Calculated properties

Within GGA-PBE, spinel manganese thiochromite (Fd$\bar{3}$m) (remark: not the ground state) is found to have an electron band mass of 0.60 m_0.

ordered In$_{0.5}$Ga$_{0.5}$S (P$\bar{3}$m1) was studied in LDA, where its electron band mass equals 0.14 m_0.

LiAuRe$_{2}$O$_{8}$ (I$\bar{4}$) was studied in GGA-PBE, where its electron band mass equals 0.76 m_0.

Ge$_{2}$ZrSnO$_{6}$ (I4mm) was studied in PW91, where its electron band mass equals 0.58 m_0.

Within GGA-PBEsol, ordered GaP$_{0.25}$As$_{0.75}$ (Pmm2) is found to have an electron band mass of 0.05 m_0. Measurements on GaP0.25As0.75 (alloy, F-43m) find an electron mass of 0.15 m_e (5.7e+18 carriers per cm³, 300 K, n-type, reflectivity and Faraday rotation).

Al$_{5}$P$_{2}$As$_{2}$Sb (I$\bar{4}$m2) was studied in PW91, where its electron band mass equals 0.37 m_0.

SrLuGaO$_{4}$ (I4mm) was studied in r²SCAN, where its electron band mass equals 0.36 m_0.

Sc$_{2}$InAlO$_{6}$ (Cm) was studied in GGA-PBEsol, where its electron band mass equals 0.39 m_0.

Within r2SCAN+D3(BJ)-ATM, SnPtS$_{2}$Se$_{2}$ (P2/m) (remark: doubtful: it relaxed to a cell whose proportions differ from the given one's by over 8%) is found to have an electron band mass of 0.51 m_0.

Within PBE+rVV10L, Cu$_{2}$ZnZrS$_{4}$ (I$\bar{4}$) is found to have an electron band mass of 0.65 m_0.

Within GLLB-SC, CdZn$_{3}$S$_{2}$Se$_{2}$ (P3m1) (under biaxial strain of -2.4% in the (0001) plane) is found to have an electron band mass of 0.14 m_0.

Within GGA-PBEsol, Sn$_{2}$GeSi$_{3}$N$_{8}$ (Pm) ((001) biaxial strain, ε$_{∥}$ = +1%, ε$_{⊥}$ = 0) is found to have an electron band mass of 0.32 m_0.

NaCrO$_{2}$ (sodium chromium oxide) (C2/m) ((001) biaxial strain, ε$_{∥}$ = +3%, ε$_{⊥}$ = 0) was studied in mBJ (remark: doubtful), where its electron band mass equals 1.87 m_0.

Pb2SSe (Pmm2) was studied in r²SCAN (remark: doubtful), where its electron band mass equals 0.15 m_0.

Within GGA-PBE, ordered Cd$_{0.5}$Zn$_{0.5}$Te (R3m) (under biaxial strain of -2.4% in the (0001) plane) is found to have an electron band mass of 0.06 m_0.

Within LAK, Li$_{7}$TaO$_{6}$ (R3) (remark: doubtful) is found to have an electron band mass of 2.70 m_0.

MoSeTe (P6$_{3}$mc) was studied in LDA, where its electron band mass equals 0.48 m_0.

ordered Rb$_{0.6}$Na$_{0.4}$Br (I4/mmm) (under biaxial strain of +4.5% in the (001) plane) was studied in GGA-PBE, where its electron band mass equals 0.40 m_0.

Within SCAN, HfZrTi$_{2}$O$_{8}$ (P422) is found to have an electron band mass of 3.27 m_0.

Ge$_{2}$AlTaO$_{6}$ (P4/mmm) was studied in GGA-PBE, where its electron band mass equals 0.26 m_0.

Within PBE+D3(BJ), ScCl$_{3}$ (scandium(III) chloride) (R$\bar{3}$) ((0001) biaxial strain, ε$_{∥}$ = +4.5%, ε$_{⊥}$ = 0) (remark: doubtful) is found to have an electron band mass of 6.29 m_0.

Within GGA-PBE, Al$_{3}$Ga$_{3}$As$_{4}$Sb$_{2}$ (Cm) is found to have an electron band mass of 0.05 m_0.

Within GGA-PBEsol, MgZn$_{5}$O$_{6}$ (R3) ((10$\bar{1}$0) biaxial strain, ε$_{∥}$ = +3%, ε$_{⊥}$ = 0) is found to have an electron band mass of 0.17 m_0.

Within GGA-PBE, InGaAlN$_{3}$ (P3m1) is found to have an electron band mass of 0.15 m_0.

SnTi3Se8 (P-4) was studied in GFN1-xTB (tight binding) (remark: doubtful: it relaxed to a cell whose proportions differ from the given one's by over 8%), where its electron band mass equals 1.60 m_0.

Within PBE+D3, LuAl3O6 (R3) (+2.25% biaxial strain in the (11-20) plane) is found to have an electron band mass of 0.35 m_0.

ordered Al$_{0.5}$Ga$_{1.5}$O$_{3}$ (Cm) was studied in r2SCAN+D3(BJ), where its electron band mass equals 0.29 m_0.

Within r²SCAN, CdAlS2Cl (P2/m) (at 4.5 GPa) is found to have an electron band mass of 0.32 m_0.

Cd$_{3}$Zn$_{3}$TeS$_{2}$Se$_{3}$ (P31m) was studied in LDA, where its electron band mass equals 0.09 m_0.

La$_{2}$O$_{2}$Se (lanthanum oxyselenide) (P$\bar{3}$m1) (+2% axial strain in the [0001] direction) was studied in LDA, where its electron band mass equals 0.80 m_0.

ordered Ga$_{0.5}$Al$_{0.5}$P (P3m1) (+1% axial strain in the [0001] direction) was studied in GGA-PBE, where its electron band mass equals 0.30 m_0.

AgBiTa$_{2}$O$_{7}$ (P4/mmm) was studied in GGA-PBEsol, where its electron band mass equals 0.90 m_0.